Computed values

We ran PBEsol on randomly distributed N interstitials in CoSi (P2₁3) (3.1 for every 100 atomic sites of the perfect crystal) and found that its typical nearest-neighbour N–N separation is 4.42 Å, its typical separation of N from its nearest Co neighbour is 1.82 Å, its typical separation of N from its nearest Si neighbour is 1.71 Å, its typical nearest-neighbour Co–Co separation is 2.68 Å, its typical separation of Co from its nearest Si neighbour is 2.29 Å and its typical nearest-neighbour Si–Si separation is 2.68 Å.

When randomly distributed W vacancies in W₂N (I4₁/amd) (5% of W sites, equivalent to 3.1 per 100 total lattice sites) is calculated with PBEsol, the typical nearest-neighbour N–N separation is 2.83 Å, the typical separation of N from its nearest W neighbour is 2.09 Å and the typical nearest-neighbour W–W separation is 2.71 Å.

We ran PBEsol on randomly distributed N vacancies in ZrN (Fm3̄m) (12% of N sites, equivalent to 5.8 per 100 total lattice sites) and found that its typical nearest-neighbour N–N separation is 3.20 Å, its typical separation of N from its nearest Zr neighbour is 2.25 Å and its typical nearest-neighbour Zr–Zr separation is 3.15 Å.

We ran PBEsol on randomly distributed N interstitials in AlIr (Pm3̄m) (2.8 per 100 host sites, initial site from a DFT search) (remark: the interstitials may not be on their most stable site; many interstitials left their starting site) and found that its typical nearest-neighbour N–N separation is 4.09 Å, its typical separation of N from its nearest Al neighbour is 1.87 Å, its typical separation of N from its nearest Ir neighbour is 1.98 Å, its typical nearest-neighbour Al–Al separation is 2.94 Å, its typical separation of Al from its nearest Ir neighbour is 2.54 Å and its typical nearest-neighbour Ir–Ir separation is 2.95 Å.

When Ta₄₅Si₃₀N₂₅ in amorphous form (quenched from the melt) is calculated with PBEsol (remark: a learned potential made the glass), the typical distance from each N atom to its closest N neighbor is 2.74 Å, the typical N-to-nearest-Si distance is 2.94 Å, the typical N-to-nearest-Ta distance is 2.05 Å, the typical distance from each Si atom to its closest Si neighbor is 2.47 Å, the typical Si-to-nearest-Ta distance is 2.57 Å and the typical distance from each Ta atom to its closest Ta neighbor is 2.87 Å.